Computed values

With r2SCAN meta-GGA, we obtain for a neutral W vacancy in WCr2 (Fd-3m) (24-atom cell, Cr-rich) a formation energy of 4.30 eV.
With HSE06 hybrid DFT, we obtain for a neutral cobalt-site vacancy (next to 7 Co, 1 Cu and 4 Ni) in CuNi3Co6 (#38) (relative to the pure elements, supercell of 30 atoms) (remark: doubtful: it includes the strain energy of another functional's geometry) a formation energy of 1.16 eV.
Calculations on a neutral zinc-site vacancy (site 1 of 6) in Zn3CdO4 (#6) (relative to the pure elements, supercell of 32 atoms) with r²SCAN+D3(BJ) (remark: doubtful: it includes the strain energy of another functional's geometry) yield a formation energy of 6.31 eV.
Calculations on a neutral oxygen-site vacancy (site 1 of 3) in anhydrous magnesium sulfate (#31) (relative to the pure elements, supercell of 24 atoms) with r²SCAN+D3(BJ)-ATM yield a formation energy of 3.02 eV.
With LAK, we obtain for a neutral lanthanum-site vacancy in InPd2La2 (#127) (relative to the pure elements, supercell of 30 atoms) (remark: doubtful: it includes the strain energy of another functional's geometry) a formation energy of 2.49 eV.
Calculations on a neutral antimony-site vacancy in Pb2K2AsSb (#156) (relative to the pure elements, supercell of 24 atoms) with DFT (PBEsol) (remark: doubtful) yield a formation energy of 1.33 eV.
With r²SCAN+rVV10, we obtain for a neutral lead-site vacancy in Pb2SrO2Cl2 (#12) (relative to the pure elements, supercell of 28 atoms) a formation energy of 4.69 eV.
With DFT (PBEsol), we obtain for a neutral copper-site vacancy (7-fold site) in Cu8AgSe6 (#148) (relative to the pure elements, supercell of 30 atoms) a formation energy of 0.05 eV.